Simulation summary

compound  system  functional  remark  energy change on adsorption of the intact molecule (negative if bound) [eV]
bare W(110) surface  Mo(CO)6 adsorbed on a full inhibitor layer of benzotriazole (bound by benzotriazole → C6H5N3*; 2.0 per nm²), cell footprint 1.48 nm²  rev-vdW-DF2//r2SCAN+rVV10  not checked against measurements  -0.44
clean TiN(100)  1,3-diisopropylimidazol-2-ylidene adsorbed, cell footprint 1.16 nm²  RPBE//r2SCAN+rVV10  not checked against measurements; crowded by its periodic images  0.11
bare Cu(111)  tetrakis(tert-butoxo)hafnium adsorbed on a full inhibitor layer of aniline (bound by aniline → C6H6N* + ½ H2; 5.4 per nm²), 1.48 nm² cell  r2SCAN+rVV10  not checked against measurements  -0.72
amorphous SiO2 with 4.1 OH per nm²  isopropoxodimethylaluminium adsorbed, 1.45 nm² cell  rev-vdW-DF2//r2SCAN+rVV10  not checked against measurements; one patch of a glass that a learned potential made; the reference surface relaxed to a lower form; the slab has a lower form  -1.62
amorphous Si₃N₄ with 4.3×10¹⁴ cm⁻² NH₂ and 4.3×10¹⁴ cm⁻² NH  benzoic acid adsorbed, cell footprint 1.16 nm²  optB88-vdW//r2SCAN+rVV10  not checked against measurements; one patch of a glass that a learned potential made; the slab has a lower form  -1.27
bare Ru(0001)  HfCl4 adsorbed on a full inhibitor layer of thiophene (bound by thiophene → C4H4S*; 2.5 per nm²), less one molecule per cell,, 1.57 nm² cell  r2SCAN+rVV10  not checked against measurements  -1.83
bare Mo(110)  tricarbonyl(trimethylenemethane)ruthenium adsorbed on a full inhibitor layer of pyridine (bound by pyridine → C5H4N* + ½ H2; 4.6 per nm²), less one molecule per cell,, 1.54 nm² cell  r2SCAN+rVV10  not checked against measurements  -0.58
amorphous Al2O3 with 7.2 OH per nm²  HfCl4 adsorbed on a full inhibitor layer of ethanol (bound by EtOH + OH* → C2H5O* + H2O; 5.4 per nm²), 1.11 nm² cell  HSE06-D3(BJ)//r2SCAN+rVV10  not checked against measurements; one patch of a glass that a learned potential made; the slab has a lower form  -1.02